DFT (r2SCAN) run on tetragonal Zr2Co2Pd in P4/mbm finished: 4d-projected local density of states at the Fermi level per eV per zirconium atom = 0.69, 3d-projected local density of states at the Fermi level per eV per cobalt atom = 0.40, 4d-projected local density of states at the Fermi level per eV per palladium atom = 0.14
DFT (r2SCAN) run on orthorhombic Sc3Zn8 in Immm finished: 3d-projected local density of states at the Fermi level per eV per scandium atom = 1.13, 3d-projected local density of states at the Fermi level per eV per zinc atom = 0.013
DFT (r2SCAN) run on orthorhombic La2RhPt7Ge in Amm2 finished: 5d-projected local density of states at the Fermi level per eV per lanthanum atom = 0.22, 4f-projected local density of states at the Fermi level per eV per lanthanum atom = 0.043, 4d-projected local density of states at the Fermi level per eV per rhodium atom = 0.55, 5d-projected local density of states at the Fermi level per eV per platinum atom = 0.37, 4s-projected local density of states at the Fermi level per eV per germanium atom = 0.035, 4p-projected local density of states at the Fermi level per eV per germanium atom = 0.23
r2SCAN+rVV10 run on Y3Sc2Sb3 in P63/mcm finished: 4d-projected local density of states at the Fermi level per eV per yttrium atom = 0.71, 3d-projected local density of states at the Fermi level per eV per scandium atom = 0.96, 5s-projected local density of states at the Fermi level per eV per antimony atom = 0.005, 5p-projected local density of states at the Fermi level per eV per antimony atom = 0.059
DFT (r2SCAN) run on orthorhombic TiV4Ir5 in Pmma finished: 3d-projected local density of states at the Fermi level per eV per titanium atom = 0.30, 3d-projected local density of states at the Fermi level per eV per vanadium atom = 0.80, 5d-projected local density of states at the Fermi level per eV per iridium atom = 0.23
DFT (r2SCAN) run on Cu2AuSn in Ama2 finished: 3d-projected local density of states at the Fermi level per eV per copper atom = 0.086, 5d-projected local density of states at the Fermi level per eV per gold atom = 0.076, 5s-projected local density of states at the Fermi level per eV per tin atom = 0.064, 5p-projected local density of states at the Fermi level per eV per tin atom = 0.44
DFT (r2SCAN) run on tetragonal FeNiP in P4/nmm finished: 3d-projected local density of states at the Fermi level per eV per iron atom = 0.54, 3d-projected local density of states at the Fermi level per eV per nickel atom = 0.37, 3p-projected local density of states at the Fermi level per eV per phosphorus atom = 0.18
DFT (r2SCAN) run on Ni3In2S2 in R-3m finished: 3d-projected local density of states at the Fermi level per eV per nickel atom = 0.56, 5s-projected local density of states at the Fermi level per eV per indium atom = 0.17, 5p-projected local density of states at the Fermi level per eV per indium atom = 0.12, 3p-projected local density of states at the Fermi level per eV per sulfur atom = 0.28
DFT (r2SCAN) run on tetragonal NdCu4Al8 in I4/mmm finished: 5d-projected local density of states at the Fermi level per eV per neodymium atom = 0.57, 3d-projected local density of states at the Fermi level per eV per copper atom = 0.063, 3p-projected local density of states at the Fermi level per eV per aluminum atom = 0.17
DFT (r2SCAN) run on Hf2MoIr in Fm-3m finished: 5d-projected local density of states at the Fermi level per eV per hafnium atom = 0.37, 4d-projected local density of states at the Fermi level per eV per molybdenum atom = 1.62, 5d-projected local density of states at the Fermi level per eV per iridium atom = 0.58
DFT (r2SCAN) run on orthorhombic Ba6Au5 in Immm finished: 5d-projected local density of states at the Fermi level per eV per barium atom = 1.02, 5d-projected local density of states at the Fermi level per eV per gold atom = 0.051
DFT (r2SCAN) run on monoclinic Hf2CoNi6 in C2/m finished: 5d-projected local density of states at the Fermi level per eV per hafnium atom = 0.59, 3d-projected local density of states at the Fermi level per eV per cobalt atom = 1.11, 3d-projected local density of states at the Fermi level per eV per nickel atom = 0.64
DFT (r2SCAN) run on tetragonal Ba2Au3GaGe4 in P-4m2 finished: 5d-projected local density of states at the Fermi level per eV per barium atom = 0.36, 5d-projected local density of states at the Fermi level per eV per gold atom = 0.13, 4s-projected local density of states at the Fermi level per eV per gallium atom = 0.072, 4p-projected local density of states at the Fermi level per eV per gallium atom = 0.16, 4s-projected local density of states at the Fermi level per eV per germanium atom = 0.043, 4p-projected local density of states at the Fermi level per eV per germanium atom = 0.52
DFT (r2SCAN) run on Mo2Rh9Zn in P4/mmm finished: 4d-projected local density of states at the Fermi level per eV per molybdenum atom = 0.62, 4d-projected local density of states at the Fermi level per eV per rhodium atom = 0.67, 3d-projected local density of states at the Fermi level per eV per zinc atom = 0.035
DFT (r2SCAN) run on Zr2TiRu3 in P4/mmm finished: 4d-projected local density of states at the Fermi level per eV per zirconium atom = 0.22, 3d-projected local density of states at the Fermi level per eV per titanium atom = 0.29, 4d-projected local density of states at the Fermi level per eV per ruthenium atom = 0.15
DFT (r2SCAN) run on tetragonal RuPd3Pt4 in I4/mmm finished: 4d-projected local density of states at the Fermi level per eV per ruthenium atom = 1.27, 4d-projected local density of states at the Fermi level per eV per palladium atom = 1.35, 5d-projected local density of states at the Fermi level per eV per platinum atom = 1.20
DFT (r2SCAN) run on monoclinic Ba4Au in Cm finished: 5d-projected local density of states at the Fermi level per eV per barium atom = 0.77, 5d-projected local density of states at the Fermi level per eV per gold atom = 0.037
DFT (r2SCAN) run on hexagonal La5B3O13 in P6_3/m finished: 5d-projected local density of states at the Fermi level per eV per lanthanum atom = 0.062, 4f-projected local density of states at the Fermi level per eV per lanthanum atom = 0.052, 2p-projected local density of states at the Fermi level per eV per boron atom = 0.003, 2p-projected local density of states at the Fermi level per eV per oxygen atom = 0.76
DFT (r2SCAN) run on tetragonal Ti4MoAu3 in P4/mmm finished: 3d-projected local density of states at the Fermi level per eV per titanium atom = 1.16, 4d-projected local density of states at the Fermi level per eV per molybdenum atom = 0.60, 5d-projected local density of states at the Fermi level per eV per gold atom = 0.13
DFT (r2SCAN) run on MgZn4Al2 in I4/mmm finished: 3d-projected local density of states at the Fermi level per eV per zinc atom = 0.010, 3p-projected local density of states at the Fermi level per eV per aluminum atom = 0.22
DFT (r2SCAN) run on orthorhombic Sr3Sn5 in Cmcm finished: 4d-projected local density of states at the Fermi level per eV per strontium atom = 0.38, 5s-projected local density of states at the Fermi level per eV per tin atom = 0.028, 5p-projected local density of states at the Fermi level per eV per tin atom = 0.36
r2SCAN+rVV10 run on orthorhombic Ba2HfAs3 in Cmcm finished: 5d-projected local density of states at the Fermi level per eV per barium atom = 0.092, 5d-projected local density of states at the Fermi level per eV per hafnium atom = 0.40, 4s-projected local density of states at the Fermi level per eV per arsenic atom = 0.006, 4p-projected local density of states at the Fermi level per eV per arsenic atom = 0.12
DFT (r2SCAN) run on NpMn2Si2 in I4/mmm finished: 6d-projected local density of states at the Fermi level per eV per neptunium atom = 0.30, 5f-projected local density of states at the Fermi level per eV per neptunium atom = 0.20, 3d-projected local density of states at the Fermi level per eV per manganese atom = 0.32, 3p-projected local density of states at the Fermi level per eV per silicon atom = 0.087
DFT (r2SCAN) run on Zn2In2Ga15 in R-3m finished: 3d-projected local density of states at the Fermi level per eV per zinc atom = 0.011, 5s-projected local density of states at the Fermi level per eV per indium atom = 0.14, 5p-projected local density of states at the Fermi level per eV per indium atom = 0.30, 4s-projected local density of states at the Fermi level per eV per gallium atom = 0.094, 4p-projected local density of states at the Fermi level per eV per gallium atom = 0.32